Computed values

Formula & Symmetry & Case & experiment & Theory & Remark & Result \\
\hline
SrCaYRuO6 & Pc & - & - & r²SCAN & - & K0 150 GPa \\
lanthanum(II) bromide (LaBr₂) & P3̄m1 & (011̄3) facet & - & r2SCAN+D4 & perhaps lowered by a distortion & γ_surf 0.2 J/m^2 \\
K₂Ba₁₀Sb(BO₃)₆I & I4/mcm & - & - & r²SCAN & - & G 22 GPa; Young modulus 59 GPa \\
Ca₃Mg₂Ru₂Si₂ & I4/mmm & - & - & r2SCAN+rVV10 & - & net magnetization 0.0 Bohr magnetons per atom \\
Ni7PdSi8 & P-1 & (001) surface, no spin & - & r²SCAN & - & γ_surf 1.8 J/m^2 \\
PbSi₂₃ & P3m1 & - & - & r²SCAN & - & crystallographic density Dx 2.84 g/cm^3; energy relative to the most stable decomposition products 59 meV/atom; cohesive energy per atom 4.53 eV atom⁻¹ \\
sodalite-type zinc monoxide & - & - & ZnO (P63mc): band gap 3.2 eV (bulk) & HSE & - & calculated min. direct gap 2.70 eV \\
CaSnF₆ & P3̄1c & - & - & HSE & - & calculated min. direct gap 8.07 eV \\
zircon-type ScPO4 & I41/amd & (100) surface & - & r²SCAN & - & ionisation energy 7.9 eV \\
ZnCo₂N₂(011̄1) surface & P3̄m1 & no spin & - & r²SCAN & perhaps lowered by a distortion & γ_surf 2.5 J/m^2 \\
CaTbGe₃ & P2₁/m & - & - & r²SCAN & - & crystallographic density Dx 6.11 g/cm^3; energy relative to the most stable decomposition products 50 meV/atom; N(EF) 0.33 per eV per atom \\
inverse spinel copper(II) gallate & Imma & - & - & r2SCAN+U+rVV10 & - & net magnetization 0.0 Bohr magnetons per atom \\
Ag₂Au₈Al & C2/m & - & - & r²SCAN & - & formation enthalpy -0.1 eV atom⁻¹ \\
ZnGa₂TeS₃(011̄) surface & P1 & - & - & r²SCAN & - & γ_surf 0.5 J/m^2 \\
SrNb₂Se₄(100) surface & P2₁/m & - & - & r2SCAN+rVV10 & - & γ_surf 0.7 J/m^2 \\
Ni11Fe2O14 & Pmma & - & - & HSE & the magnetic order is undecided & max. atomic moment 3.98 μB; Js 0.00 T; min(E_non-FM) − EFM -121 meV per magnetic atom \\
CuAl₅S₈ & P4̄ & no spin & - & r2SCAN+rVV10 & - & formation enthalpy -1.2 eV atom⁻¹ \\
Ca₃InAs₃(100) surface & Pnma & - & - & r²SCAN & on (100), nearest to As and Ca & EFS(H₂ dissociation, adjacent fragments, r²SCAN) 0.62 eV \\
Ti₁₆B₁₆H & Pmm2 & no spin & - & r²SCAN & - & crystallographic density Dx 4.59 g/cm^3; cohesive energy per atom 6.22 eV atom⁻¹; N(EF) 0.447 per eV per atom \\
Cu(NO3)2 & I41/a & - & - & r2SCAN+U & the magnetic order is undecided & net magnetization 0.1 Bohr magnetons per atom \\
Ca3Au2Ga9 & Immm & - & - & r²SCAN & - & G 34 GPa; Young modulus 87 GPa \\
CaPtSiO5 & C2/c & (100) surface & - & r²SCAN & - & γ_surf 1.1 J/m^2 \\
Ni37Os2O40 & P-1 & - & - & r2SCAN+U & - & formation enthalpy -1.1 eV atom⁻¹ \\
Mo3B4 & Immm & - & - & r²SCAN & - & G 192 GPa; Young modulus 480 GPa \\
Sr₂PdO₃ & Immm & start: r²SCAN & - & G0W0 from r2SCAN & - & minimum direct band gap Eg (G0W0 on r2SCAN) 2.58 eV; energy difference between the lowest direct and fundamental quasiparticle gaps (G₀W₀, r²SCAN starting point) 0.40 eV \\
Tl₃Cu₂AlMo₄O₁₆(101) surface & I4̄2d & on: cation & - & r2SCAN+U & - & adsorption energy E_ads of CO on a surface metal or metalloid cation -0.98 eV; adsorption energy E_ads of H₂O on a surface metal or metalloid cation -0.54 eV; cation-site adsorption energy of CO relative to that of H₂O -0.44 eV \\
RuZn & R-3m & - & - & r²SCAN & - & V/N 14 Å³ per atom \\
Sr₅RuO₈ & Pbam & - & - & PBEsol, with faces that a learned potential relaxed and DFT didn't & - & formation energy of a 5 nm nanoparticle from MLIP-relaxed slabs (no DFT relaxation) -2.236 eV atom⁻¹ \\
KNdS₂ & R3̄m & - & - & r2SCAN+rVV10 & 4f moments left out & net magnetization 0.0 Bohr magnetons per atom \\
Na₈CdSb₂O₁₀ & P1̄ & - & - & HSE & - & calculated Eg 3.7 eV \\
Pd30Zn4As & C2/m & - & - & r²SCAN & the magnetic order is undecided & max. atomic moment 0.22 μB; Js 0.10 T; magnitude of the spin polarisation P at the Fermi energy 29 %; min(E_non-FM) − EFM 0.0 meV per magnetic atom \\
Fe3Al & Fm-3m & - & density 6.72 g/cm³ & r²SCAN & - & crystallographic density Dx 6.67 g/cm^3; energy relative to the most stable decomposition products 46 meV/atom; cohesive energy per atom 4.54 eV atom⁻¹; N(EF) 1.13 per eV per atom \\